First-principles data

The O knock-on in indium gallium zinc oxide (InGaZnO₄) (layered, Ga/Zn-ordered structure, axes b < a < c, bonded to 1 Ga and 3 In, 182-atom cell at 0 K, kicked along [-0.93 1 -0.13], 51° from pointing at a bonded neighbour, on a line that passes 0.7 Å from the O atom 3.3 Å ahead) was studied in r2SCAN molecular dynamics (remark: may be off, as a trajectory didn't conserve energy well), where its farthest excursion of the struck atom (after a recoil of 20.6 eV) equals 5.55 Å.